crystal & symmetry & system & functional & remark & density of states within about 0.4 eV of the Fermi energy [states/eV per atom] \\
\hline
Pt$_4$Cu$_2$Al$_9$ & P3m1 & indium on the aluminum site (site 6 of 9), 1 in 27 & PBEsol & - & 0.202 \\
La$_3$Cu$_4$Al$_4$ & I-43m & - & TM & - & 0.457 \\
Ti5NiSb3 & P63/mcm & - & r²SCAN & - & 0.718 \\
Hf$_3$C$_2$Si & P6$_3$/mmc & - & vdW-DF3-opt2 & - & 0.269 \\
Mg$_3$La$_4$ & Cmmm & - & r²SCAN & - & 1.339 \\
SrLa$_2$Ni$_9$ & R-3m & neutral vacancy on the nickel sublattice (site 2 of 3), 36-atom cell & PBEsol & doubtful: the average over energy may be far from the value at the Fermi level itself, and can even change the other way & 0.965 \\
CaPd$_2$Au$_4$ & I4/mmm & zinc on the gold site, 1 in 16 & r²SCAN & - & 0.316 \\
Ca$_2$AuGa & P4/mmm & neutral vacancy on the calcium sublattice, 32-atom cell & r²SCAN & - & 0.517 \\
TiTaCo$_2$AlNi$_3$ & Pmm2 & - & PBEsol & - & 0.644 \\
Zr$_2$IrP & P-1 & titanium on the zirconium site (next to 3 Ir and 4 P), 1 in 16 & PBEsol & - & 0.710 \\
CaCu$_2$As$_2$ & P-3m1 & germanium on the arsenic site, 1 in 18 & LDA & - & 0.611 \\
HfZrS3Te & P-3m1 & neutral Zr vacancy, 36-atom cell & r²SCAN & - & 0.143 \\